Calculations on interstitial Cu in HfO2 in Pca21 with DFT-HSE06 (remark: a lower state may be missing; the carriers may be the host's own; this method missed its lab check on levels) yield a FWHM at 300 K of the luminescence from electron capture by a centre of charge +2 of 0.75 eV.
Calculations on the Tiᵢ defect in anosovite-type tantalum(V) nitride with DFT-HSE06 (remark: a lower state may be missing; this method missed its lab check on levels) yield a PL band width W(300 K) for hole capture by the +3 state of 0.53 eV.
Calculations on the Cu_{Si} defect in zinc-blende GeSi with DFT-HSE06 (remark: a lower state may be missing; this method missed its lab check on levels) yield a FWHM at 300 K of the luminescence from electron capture by a centre of charge 0 of 0.22 eV.
With DD-RSH-CAM, we obtain for the Moᵢ defect in AlAs₄In₃ in No. 215 (alloy with ordered site occupancies) (remark: a lower state may be missing; a charge may not be stable; this method missed its lab check on levels) a FWHM at 300 K of the luminescence from electron capture by a centre of charge +3 of 0.22 eV.
Calculations on the Pb_{Zn} defect in indium gallium zinc oxide in No. 160 with DD-RSH-CAM (remark: a charge may not be stable) yield a PL band width W(300 K) for hole capture by the +1 state of 0.69 eV.
Calculations on K on Ga's site in β-Ga2O3 in C2/m (on the 4i site with 6 O neighbours at a mean 2.00 Å) with DFT-HSE06 (remark: a lower state may be missing) yield a FWHM at 300 K of the luminescence from electron capture by a centre of charge -1 of 0.69 eV.
Calculations on interstitial Zn in Al7BN8 in Cm (an ordered alloy) with DFT-HSE06 (remark: a lower state may be missing; the guest may have taken a host atom's site; this method missed its lab check on levels) yield a PL band width W(300 K) for hole capture by the +1 state of 0.84 eV.
Calculations on the As_{N} defect in Al₇GaN₈ in No. 8 (ordered alloy, Wyckoff position 2a, neighbors: 3 Al + 1 Ga, mean distance 1.91 Å) with DD-RSH-CAM yield a FWHM at 300 K of the luminescence from electron capture by a centre of charge +1 of 0.54 eV.
Calculations on Na on Ca's site in CaF2 in Fm-3m with DFT-HSE06 (remark: a lower state may be missing; not checked against measurements) yield a FWHM at 300 K of the luminescence from electron capture by a centre of charge 0 of 1.15 eV.
Calculations on W on Nb's site in ferroelectric LiNbO3 in R3c with DD-RSH-CAM (remark: a charge may not be stable) yield a PL band width W(300 K) for hole capture by the 0 state of 0.80 eV.
With DFT-HSE06, we obtain for the Mnᵢ defect in β-silicon nitride in No. 176 (remark: a lower state may be missing; this method missed its lab check on levels) a FWHM at 300 K of the luminescence from electron capture by a centre of charge +2 of 0.55 eV.
With DD-RSH-CAM, we obtain for the Au_{Al} defect in wurtzite aluminum nitride in No. 186 a PL band width W(300 K) for hole capture by the -2 state of 0.54 eV.
Calculations on interstitial W in HfZrO4 in Cmmm with DD-RSH-CAM (remark: a lower state may be missing; this method missed its lab check on levels) yield a FWHM at 300 K of the luminescence from electron capture by a centre of charge +5 of 0.74 eV.
With DFT-HSE06, we obtain for the Nᵢ defect in zinc-blende boron arsenide (remark: a lower state may be missing; this method missed its lab check on levels) a PL band width W(300 K) for hole capture by the -1 state of 0.25 eV.
Calculations on the Ge_{Sn} defect in rutile tin dioxide in No. 136 with DD-RSH-CAM yield a FWHM at 300 K of the luminescence from electron capture by a centre of charge +1 of 0.73 eV.
Calculations on the C_{N} defect in Al₇InN₈ in No. 8 (ordered-alloy cell, site 2a, Al coordination number 4, mean interatomic distance to these Al atoms 1.92 Å) with DFT-HSE06 (remark: not checked against measurements) yield a FWHM at 300 K of the luminescence from electron capture by a centre of charge 0 of 0.59 eV.